First-principles data

Within transition-state theory on ωB97M-V//r2SCAN+rVV10, the reaction F* + aniline → NHPh* + HF on a-HfO2 (F coverage: 6.7 nm⁻²) (1.19 nm² cell, gas at 10 Pa) (remark: r2SCAN+rVV10 missed its lab check on sticking probabilities; one patch of a glass that a learned potential made; the slab has a lower form) is found to have a log10 of the rate constant of the reverse reaction in s⁻¹ at 250 °C of 6.5 and a log10 of the probability of reaction per gas-surface collision at 250 °C of -10.7.
hydrogen interstitial (H_i) in a-In-Ga-Zn-O with In:Ga:Zn = 2:1:1 (mean over sites) was studied in r²SCAN (remark: a learned potential made the glass; not checked against measurements; leaves out levels buried in the valence band, so may be too shallow; some of its traps are shallow in r2SCAN, and may ionise in a larger cell), where its filled Kohn-Sham defect level relative to the conduction band minimum (charge -1, as a hydroxyl beside two trapped electrons) equals -0.24 eV.
Within r2SCAN+rVV10, an antipolar o-ZrO2 (001) film (Pbca, freestanding, 4 cation layers thick) (indexed on a 10.1 × 5.3 × 5.1 Å cell, bare) (remark: this method missed its lab check; it may have no barrier to the lower form; only metastable) is found to have an interlayer relaxation between cation layers 1 and 2 relative to the bulk (numbered from the surface, averaged over both faces) of -1.9 % and an interlayer relaxation between cation layers 2 and 3 relative to the bulk (numbered from the surface, averaged over both faces) of 0.3 %.
Within LAK on r2SCAN geometries, an O atom (bonded to 2 In and 1 Zn; 2.58 Å from the defect) at interstitial H (charge -1; as H on metal; nearest metals In at 1.8 Å, Zn at 1.9 Å, In at 2.3 Å, Ga at 2.5 Å and Zn at 3.4 Å) in amorphous oxide with a metal composition of In:Ga:Zn = 5:1:3 (remark: such values missed their lab check; a learned potential made the glass; usually not the lowest form at this charge) is found to have a C_Q (e²qQ/h) of ¹⁷O of 4.77 MHz.
An O atom (bonded to 3 In and 1 Zn; 3.05 Å from the defect) at an O vacancy holding two H (charge +2; as one H on metal and a hydroxyl; the missing O was bonded to 1 In and 3 Zn; nearest metals Zn at 2.0 Å, Zn at 2.3 Å, Zn at 2.4 Å, In at 2.4 Å and Zn at 3.2 Å) in amorphous In-Zn-O with In:Zn = 1:3 was studied in LAK on r2SCAN geometries (remark: such values missed their lab check; a learned potential made the glass), where its C_Q (e²qQ/h) of ¹⁷O equals 2.64 MHz.
Within rev-vdW-DF2, WF6 on θ = 0.25 ML O (hcp hollows, 2×2) on Ru(0001) (coverage 0.99 per nm², intact) (remark: partly dissociated, with a bond stretched by over 18%; a bond of the surface opens) is found to have a shortest W(adsorbate)-O(surface) bond length of 1.80 Å.
Within CCSD(T)//ωB97X-D3(BJ), the gas-phase dissociative ionization e⁻ + EtOH → CH2CH2OH + H⁺ + 2 e⁻ (parent molecule: ethanol) is found to have a thermodynamic threshold (T = 0 K) of 17.92 eV.
Within r2SCAN on r2SCAN+rVV10 geometries, one NH3 molecule in a-Si:H supercell of composition H12Si108 (hydrogen atomic fraction 10%) (at one cell's lowest site, centred 1.62 Å from the nearest atom of the undisturbed glass, closest contact N to Si 1.90 Å) (remark: not checked against measurements; a learned potential made the glass; bonds of the glass change) is found to have a solution energy (relative to the free gas, negative if bound) of -0.97 eV.
Within r2SCAN+rVV10, AlMe2Cl adsorbed on bare θ-TaN(0001), ending in Ta (coverage 1.12 per nm², intact) (remark: this method missed its lab check; counts from the monomer, though the vapour can be largely dimers; the surface is metastable, as it has a lower form; at best metastable, as a reacted form is lower in r2SCAN+rVV10) is found to have an adsorption energy (negative if bound) of -2.65 eV.
Within RPBE, P at the Σ3 (112)[1-10] symmetric tilt grain boundary of bcc Mo (one solute atom per 0.73 nm²) (remark: the same calculation in r2SCAN missed its lab check) is found to have an energy change on moving the solute from a substitutional site in bulk Mo to the most stable segregation site of -0.43 eV.
Within ωB97M-V//ωB97X-D3(BJ), gaseous Zr(SH) (name: (sulfanyl)zirconium) (remark: a ground state's spin is unsure; spin-contaminated; the neutral has a lower form) is found to have an energy change of the anion on optimisation from the neutral geometry to a rearranged minimum of -1.52 eV.
Within r2SCAN + spin-orbit coupling, Ni3Sn (space group P63/mmc) (r2SCAN structure) is found to have a ρλ along the a axis at constant λ of 19.6 ×10⁻¹⁶ Ω m², a c-axis ρ₀λ figure of merit in the constant-mean-free-path approximation of 7.73 ×10⁻¹⁶ Ω m² and a resistivity scaling figure of merit ρλ (constant-λ approximation, from orientation-averaged σ) of 13.0 ×10⁻¹⁶ Ω m².
Within LDA, the polar Pca2₁ phase of HfO2 with 3.12 cat.% Sr and compensating vacancies on 1.56% of O sites ((111) film at -2% biaxial strain, one quasi-random Hf31SrO63 cell, uniform polarization reversal through the tetragonal structure) (remark: not checked against measurements; the tetragonal structure is distorted) is found to have a barrier height for polarization switching of 60.1 meV per formula unit, an E_reversed − E_initial (dopants fixed in place) of 39.4 meV per formula unit and a half of the polarisation reversal 2P_s along the c-axis of 55.6 μC cm⁻².
gaseous GaMeBr2 (name: dibromo(methyl)gallium) was studied in B2GP-PLYP-D3(BJ)//ωB97X-D3(BJ), where its ionisation energy (vertical) equals 10.38 eV.
The reaction Si2Cl6 → Si2Cl5* + Cl* on clean W(110) surface (1.13 nm² cell, gas at 10 Pa) was studied in transition-state theory on optB88-vdW//r2SCAN+rVV10 (remark: r2SCAN+rVV10 missed its lab check on sticking probabilities; a lower, reacted state exists; with estimated vibrations), where its lg(r_net / s⁻¹) per site, competing pathways excluded, T = 150 °C equals 3.9, its lg(r_net / s⁻¹) per site, competing pathways excluded, T = 250 °C equals 3.2, its lg(r_net / s⁻¹) per site, competing pathways excluded, T = 350 °C equals 2.6 and its lg(r_net / s⁻¹) per site, competing pathways excluded, T = 450 °C equals 2.2.
Within HSE06 ΔSCF on r2SCAN geometries, the point defect N_O in hexagonal La2O3 (space group P-3m1) (charge -1, on the O site with 4 La at 2.37 to 2.45 Å, atom: O with 6 La at 2.65 to 2.81 Å and 1 N at 3.24 Å, 3.2 Å from the defect) (remark: such values missed their lab check) is found to have an O 1s core-level shift relative to the same site in the perfect crystal of -0.14 eV and an O 1s XPS chemical shift vs. the mean of all oxygen sites in the defect-free crystal of -0.41 eV.
The point defect Cl_i in rutile TiO2 was studied in DD-RSH-CAM (remark: a lower state may be missing; the guest may have taken a host atom's site; this method missed its lab check), where its max. stable charge state q equals 1 e and its lowest stable charge state equals -1 e.
the gas-phase reaction Ta(NEt)(OiPr)3 → Ta(NEt)H(OiPr)2 + Me2CO was studied in transition-state theory on ωB97M(2)//PBE0-D3(BJ) (remark: not checked against measurements; the saddle lies below the separated products), where its decadic logarithm of k∞ in s⁻¹ at a temperature of 200 °C equals -7.2, its decadic logarithm of k∞ in s⁻¹ at a temperature of 300 °C equals -3.6 and its decadic logarithm of k∞ in s⁻¹ at a temperature of 400 °C equals -1.0.
An In atom (bonded to 5 O; 3.71 Å from the defect) at an O vacancy holding two H (charge 0; as two H on metals; the missing O was bonded to 3 In; nearest metals In at 2.0 Å, In at 2.3 Å, In at 2.8 Å, Zn at 3.5 Å and Zn at 3.6 Å) in amorphous In-Zn-O with In:Zn = 1:5 was studied in r²SCAN (remark: such values missed their lab check, which had only other elements; a learned potential made the glass), where its ¹¹⁵In quadrupole coupling C_Q (eQV_zz/h) equals -198 MHz and its η_Q equals 0.53.
the gas-phase reaction Mo(acac)3 → Mo(acac)2 + acac (acac: acetylacetonato) was studied in a collision-limit estimate on r2SCAN-D4//PBE0-D3(BJ) (remark: not checked against measurements), where its log₁₀ of the upper-bound high-pressure-limit rate coefficient in s⁻¹ at 200 °C equals -23.1, its log₁₀ of the upper-bound high-pressure-limit rate coefficient in s⁻¹ at 300 °C equals -15.3 and its log₁₀ of the upper-bound high-pressure-limit rate coefficient in s⁻¹ at 400 °C equals -9.9.
Within r²SCAN, an O atom (bonded to 2 In and 2 Zn; 3.37 Å from the defect) at an O vacancy (charge +2; the missing O was bonded to 2 In and 1 Zn; nearest metals In at 2.0 Å, In at 2.1 Å, Zn at 2.8 Å, Zn at 3.3 Å and Zn at 3.5 Å) in amorphous In-Zn-O with In:Zn = 1:1 (remark: such values missed their lab check; a learned potential made the glass; the sign means little, as η is near 1) is found to have a C_Q (e²qQ/h) of ¹⁷O of 2.60 MHz and a η_Q of 0.96.
An O atom (bonded to 2 In and 1 Zn at 1.93 to 2.15 Å) in amorphous InGaZnO4 of low density (5.24 g/cm³) (defect-free, quenched sample 3) was studied in r2SCAN with semicore states (remark: such values missed their lab check; a learned potential made the glass), where its C_Q (e²qQ/h) of ¹⁷O equals 4.56 MHz.
Br atom transfer from adsorbed AlH2Br to the Al-terminated Al3Ti(110) surface, leaving AlH2* was studied in RPBE//rev-vdW-DF2 (remark: this method puts whole depositions too far uphill), where its Δ_rE for separately adsorbed species equals 0.27 eV.
gaseous Mo(Me-amd) (name: (N,N'-dimethylacetamidinato)molybdenum) was studied in B2GP-PLYP-D3(BJ)//ωB97X-D3(BJ) (remark: the quartet is spin-contaminated, so the true gap may differ much), where its E_el(quartet) − E_el(sextet) equals 0.38 eV.